Formula & Space group & Case & Functional & Remark & Result \\
\hline
CsFH2Na2 & #71 & (010)-oriented surface, d_slab = 6.9 Å & DFT-r2SCAN & - & electron affinity 0.44 eV \\
AlAuBr3Cl & - & iodine atom occupying a bromine lattice site (site 2 of 3) in a sheet, on 1 of 18 sublattice sites & DFT-PBEsol & doubtful & ionization potential 6.57 eV \\
tolbachite (copper(II) chloride) & - & two-dimensional structure, 1-layer-thick film & DFT (LDA) & - & electron affinity 6.47 eV \\
AgPt2Ru3 & #8 & (010)-oriented surface, d_slab = 4.1 Å & DFT-PBEsol & - & surface energy 2.51 J/m² \\
Ni5SiSe2 & - & neutral Ni-on-Se antisite in a sheet, 32-atom cell & DFT (LDA) & doubtful & work function 4.43 eV \\
W3MoS2Se6 & P-6m2 & I substituting for S, 1 in 6 & AK13 & - & theoretical widest gap near the Fermi level 0.800 eV; theoretical gap between filled and empty levels 0.000 eV \\
AlFrPo2 & #15 & (100)-oriented surface, d_slab = 11.2 Å & HSE12 & - & theoretical smallest direct gap 2.166 eV \\
In2Ga4As5Sb & C2 & neutral As interstitial, 24-atom cell & DFT-r2SCAN & - & theoretical gap between filled and empty levels 0.000 eV \\
MnRhRuSi & #216 & - & PBEsol+DMFT & - & largest lasting moment of a d shell in the paramagnet 3.610 μB; largest instantaneous moment of a d shell 3.766 μB \\
AuCrTe2 & #166 & (10-10)-oriented surface, d_slab = 6.8 Å & DFT-r2SCAN & - & density of states within about 0.2 eV of the Fermi level 0.393 states/eV per atom; spin polarisation near the Fermi level 71.37 %; largest spin moment on one atom 3.812 μB \\
SrMg4Zn & Pmma & - & DFT-r2SCAN & - & density of states within about 0.4 eV of the Fermi level 0.462 states/eV per atom \\
CoFe2Ga3Zr3 & #174 & - & MACE-MPA-0 (machine-learned potential) & - & shear modulus (Hill average) 52.64 GPa; Young's modulus (Hill average) 139.5 GPa; highest zone-centre vibration of the computed cell 207.8 cm⁻¹; energy of mixing from ZrCoGa and ZrFeGa in the P-62m structure -6.543 meV/atom; Poisson's ratio (Hill average) 0.325; longitudinal speed of sound in a polycrystal 5.134 km/s \\
B2Co2La & #139 & - & DFT (LDA) & - & density of states within about 0.2 eV of the Fermi level 0.424 states/eV per atom \\
D022 VPd3 & I4/mmm & (100) surface, 7.6 Å film & DFT-PBEsol & not the ground state & density of states within about 0.2 eV of the Fermi level 1.009 states/eV per atom; spin polarisation near the Fermi level 40.77 %; largest spin moment on one atom 1.273 μB \\
CoFe7 & #225 & - & DFT-r2SCAN & doubtful & energy of mixing from Fe and Co in the Fm-3m structure -567.9 meV/atom \\
Cr2O6SnZn & #146 & fluorine atom occupying an oxygen lattice site (site 2 of 2), on 1 of 24 sublattice sites & N12 & - & net spin moment of the cell 24.93 μB; largest spin moment on one atom 3.062 μB \\
As4Ga5InP2 & #25 & tin atom occupying a gallium lattice site (site 1 of 5), on 1 of 10 sublattice sites & DFT-r2SCAN & - & lattice constant a 4.076 Å; lattice constant b 4.050 Å; lattice constant c 17.04 Å; mean distance from the doped site to its 4 nearest neighbours 2.562 Å; change in volume per atom 2.999 % \\
S2Se2SnV & #8 & nitrogen atom occupying a selenium lattice site (next to 1 Sn and 2 V), on 1 of 12 sublattice sites & rVV10 & - & density of states within about 0.4 eV of the Fermi level 0.437 states/eV per atom; spin polarisation near the Fermi level 26.17 %; net spin moment of the cell 2.82 μB; largest spin moment on one atom 0.958 μB \\
K2SrTa2O7 & I4/mmm & F substituting for O (site 1 of 3), 1 in 14 & DFT-r2SCAN & - & lattice constant a 3.979 Å; lattice constant c 21.93 Å; mean distance from the doped site to its 2 nearest neighbours 2.261 Å; change in volume per atom 0.316 % \\
CuGaTa4 & #97 & - & DFT (LDA) & - & density of states within about 0.4 eV of the Fermi level 0.745 states/eV per atom \\
Y2CoSi2 & C2/m & (010) surface, 4.1 Å film & DFT-r2SCAN & - & work function 3.55 eV \\
MgHfZrZn & P4mm & (110) surface, 6.5 Å film & HISS+SOC & - & theoretical band gap 0.00 eV \\
Rh2Sc3 & #164 & (0001)-oriented surface, d_slab = 5.5 Å & DFT-r2SCAN & - & surface energy 0.98 J/m² \\
tricalcium uranate & #148 & neutral hydrogen interstitial, 40-atom simulation cell & PBEsol+U+D4 & - & net spin moment of the cell 1 μB; largest spin moment on one atom 0.854 μB \\